Simulation summary

With DFT-PBEsol, we obtain for a 2D form of AlSb a lowest zone-center optical phonon frequency (negative if imaginary) of 52.93 cm^-1.
With DFT-PBEsol, we obtain for SrHfRu4Si4 (C2/m) (-1.6% (010) biaxial strain) an atomic volume of 15.9 Å³/atom.